First-principles data

formula  space group  case  theory  remark  result
NaSnN  P63mc, hexagonal  -  HSE06@PBE  -  calculated electronic band gap 1.66 eV
SnGe  R-3m, rhombohedral  -  PBE+SOC  -  near-Fermi-level density of states (DOS, window half-width ≈ 0.2 eV) 0.043 states/eV per atom
ZnCuSn2O6  Cm  -  DFT (PBE)  -  total magnetic moment per atom 0.10 μ_B/atom
monoclinic silver carbonate  -  -2.4% uniaxial strain parallel to [010]  HSE06@PBE  -  calculated direct band gap 2.642 eV
In2Ga3PAs4  R3m, rhombohedral  P = 4 GPa  DFT (PBEsol)  doubtful: the gap is so narrow that the bands may be inverted  hole conductivity effective mass (directional harmonic mean) 0.074 m0
VO2  -  sheet  DFT (PBE)  -  WF 7.61 eV
AlGaB4N6  Pm, monoclinic  (001) biaxial strain, ε = -2%  DFT (PBEsol)  -  strain energy 13.30 meV per atom; mean in-plane stress (negative in compression) -14.39 GPa
GeSiO4  P21/c  -  DFT (PBE)  -  d_min(Si–first shell) 1.768 Å; largest Si–ligand distance in the first coordination shell 1.868 Å